Computed values

Ru→Ni substitution (Ru in place of Ni) at the Σ3 (111)[1-10] symmetric tilt GB in CsCl-structure NiAl, A = 0.57 nm² per solute by DFT (r2SCAN) (remark: not checked against measurements) → minimum segregation energy over all sites, relative to a substitutional site in bulk NiAl (negative if bound) -0.18 eV